First-principles data

| crystal | system | theory | remark | segregation-induced change in GB specific resistance [fΩ m²] | AR [fΩ m²] | average reflection probability R [%] | Landauer–Büttiker conductance per unit area [×10¹⁵ S/m²] |
|---|---|---|---|---|---|---|---|
| Mn at the Σ19 (116)[1-10] symmetric tilt grain boundary in bcc Mo | substituting for Mo, 3.27 solute atoms per nm² | LDA + Landauer transport | the same calculation in r2SCAN missed its lab check on pure metals' clean boundaries; what a magnetic solute adds depends strongly on the functional; the functionals differ on the solute's moment; may not be converged; the boundary changed form in its last relaxation; its magnetic state is unsure | -0.157 | 0.651 | 45.6 | 0.7001 |
| hcp Ru (10-12)[1-210] symmetrical tilt grain boundary containing Cl | substituting for Ru, 1.46 solute atoms per nm² | PBEsol + Landauer transport | the same calculation in r2SCAN missed its lab check on pure metals' clean boundaries; may not be converged | 0.050 | 0.594 | 50.7 | 0.8540 |
| Ag at the Σ11 (113)[1-10] STGB of Cu (fcc) | substituting for Cu, 4.72 solute atoms per nm² | LAK + Landauer transport | the same calculation in r2SCAN missed its lab check on pure metals' clean boundaries; may not be converged | 0.0215 | 0.0886 | 9.11 | 1.029 |